DFT results

[DD-PBE0 + transition-state theory with r2SCAN prefactors] missing oxygen atom in amorphous Ga-Zn oxide with an Ga-to-Zn atomic ratio of 2:1, 168-atom cell, configuration 3 (remark: a learned potential made the glass; not checked against measurements): E_a from an Arrhenius fit of the defect diffusivity over 100–400 °C, charge state +2 = 1.89 eV, log₁₀(D₀ / cm² s⁻¹) for charge state +2, 100–400 °C = -0.3
[HSE06 on r2SCAN geometries] amorphous In-Ga oxide (In:Ga = 2:1), Ga atom (bonded to 5 O; to 4 O without the defect; 3.54 Å from the defect) at an O vacancy holding one H (charge -1; as H on metal; the missing O was bonded to 3 In and 1 Ga; nearest metals In at 1.7 Å, Ga at 2.2 Å, In at 2.2 Å, Ga at 2.5 Å and Ga at 3.5 Å) (remark: such values missed their lab check; a learned potential made the glass; metals trap two of the electrons, and in HSE06 such forms are almost never as stable as charge +1): C_Q(⁷¹Ga) = -18.2 MHz
[r2SCAN-D4//PBE0-D3(BJ)] gas-phase reaction Al(acac)I2 → Al(CH3C(O)CHC(CH2)O)I2 + H, acac: acetylacetonate (remark: not checked against measurements): reaction enthalpy at 298 K = 369.3 kJ/mol
[optB88-vdW//rev-vdW-DF2] Mo(CH2CCH2)Cp(CO)2 adsorbed on Mo(111) (remark: the same calculation in rev-vdW-DF2 missed its lab check): formation energy w.r.t. Mo(s) + CH4(g) + H2O(g) + H2(g) = 7.63 eV
[HSE06 at r2SCAN's lattice] α-quartz SiO2, complex formed by C at the O position and the H interstitial, q = -1, point group C1: carbon–hydrogen bond distance in the defect center = 1.084 Å
[B2GP-PLYP-D3(BJ)//ωB97X-D3(BJ)] gaseous S(OH)2, name: dihydroxosulfur (remark: not checked against measurements; the ion is at best metastable): EA (adiabatic) = 0.11 eV, anion vertical electron detachment energy (VEDE) = 2.41 eV
[RPBE + dilute-defect thermodynamics] Pt2Si in I4/mmm, Si vacancy (remark: not checked against measurements): effective defect formation energy in the stoichiometric compound at low temperature = 1.03 eV
[scalar-relativistic ωB97M-V] isolated system of one neutral cobalt atom and one neutral tellurium atom, lowest electronic state found, relative to the separated-atom limit (remark: not checked against measurements): V(r = 0.3 Å) = 8720.0 eV, V(r = 0.35 Å) = 5882.7 eV, V(r = 0.4 Å) = 4113.9 eV, V(r = 0.45 Å) = 2958.9 eV, V(r = 0.5 Å) = 2118.5 eV, V(r = 0.6 Å) = 1132.0 eV
[DFT-r2SCAN] MoSi2 in No. 139, substrate-free layer, 1.81 nm thick, parallel to the (110) plane, 8 atomic layers thick, top surface covered by an ordered fluorine overlayer at 5.6 atoms nm⁻² (remark: not checked against measurements): adsorption energy per F atom relative to ½ F2 (negative = bound, no ZPE) = -3.76 eV
[ωB97M-V/SMD//B3LYP-D4] Si–C bond-breaking reaction of Si(CH2SiH3)(OH)2-CH2SiH3 (a cluster modeling SiC or SiCO) with HF2⁻ in water, plus 3 explicit H2O, etchant conc. 1 M, proceeding associatively (remark: this method missed its lab check; the change with temperature is unreliable): largest free energy barrier at 80 °C measured from the reactants or any preceding minimum = 159.2 kJ/mol, log10 of the per-bond transition state theory rate in s⁻¹ at 80 °C in 1 M etchant = -10.7
[HISS] an O vacancy with added H near the interface of amorphous SiO2 on amorphous InGaZnO4, 5.6 Å into the amorphous SiO2 from interface 1 (remark: one site in one model; one charge is only metastable; the passivant doesn't stay bonded at the defect; an unsure charge correction; its depth differs with its charge; the same calculation in HSE06 missed its lab check): ε(+3/+2) − E_VBM, a-InGaZnO4 = 4.05 eV
[HSE06 on r2SCAN geometries] amorphous InGaZnO4 of low density (5.24 g/cm³), O atom (bonded to 1 In, 1 Ga and 1 Zn; 3.86 Å from the defect) at interstitial H (charge -1; as a hydroxyl; nearest metals Ga at 2.5 Å, In at 2.6 Å, In at 2.8 Å, In at 2.8 Å and In at 3.1 Å) (remark: such values missed their lab check; a learned potential made the glass; metals trap two of the electrons, and in HSE06 such forms are almost never as stable as charge +1; the sign means little, as η is near 1): nuclear quadrupole coupling constant C_Q of ¹⁷O = 5.15 MHz
[ωB97M-V/C-PCM//B3LYP-D4] the aqueous cleavage of the Si-Cl bond of SiH(SiH3)2-Cl (a cluster model of silicon after a halogen's etch) by HF2⁻, 3 further explicit waters, etchant at 1 mol/L, associative path (remark: this method missed its lab check; rough, as its top isn't a saddle): largest free energy barrier at 25 °C measured from the reactants or any preceding minimum = 32.7 kJ/mol, log10 of the per-bond transition state theory rate in s⁻¹ at 25 °C in 1 M etchant = 7.1
[HSE06 on r2SCAN geometries] amorphous In-Ga-Zn oxide (In:Ga:Zn = 5:1:3), O atom (bonded to 2 In and 1 Ga; 2.62 Å from the defect) at an O vacancy (charge +2; the missing O was bonded to 3 In and 1 Ga; nearest metals In at 2.3 Å, In at 2.3 Å, Ga at 2.5 Å, In at 2.6 Å and In at 3.4 Å) (remark: such values missed their lab check; a learned potential made the glass; the sign means little, as η is near 1): nuclear quadrupole coupling constant C_Q of ¹⁷O = 4.67 MHz
[DFT-r2SCAN] HfZrO4 in No. 7, Ca interstitial migration, an ordered alloy, path: the lowest for long-range travel along one line, charge +2 (remark: depends on the cell's size; a rival form or path lies close; not checked against measurements): diffusion barrier at -1.5% volume change under isotropic (hydrostatic) strain = 2.307 eV, diffusion barrier at +1.5% volume change under isotropic (hydrostatic) strain = 2.191 eV, diffusion barrier at -2% equibiaxial strain in the (001) plane = 2.373 eV, diffusion barrier at +2% equibiaxial strain in the (001) plane = 2.101 eV, activation energy for migration with uniaxial stress along [100] giving -1% strain = 2.314 eV, activation energy for migration with uniaxial stress along [100] giving +1% strain = 2.152 eV
[transition-state theory on rev-vdW-DF2//r2SCAN+rVV10] β-Si3N4(0001) with 6.0 OH and 6.0 NH per nm², butanethiol adsorbed, 1.50 nm² cell (remark: not checked against measurements; the slab has a lower form): E_a(molecular desorption, 250 °C) in the Arrhenius rate law = 0.43 eV, common logarithm of k_des in s⁻¹ for the molecularly adsorbed species leaving intact at 150 °C = 11.9, common logarithm of k_des in s⁻¹ for the molecularly adsorbed species leaving intact at 250 °C = 12.9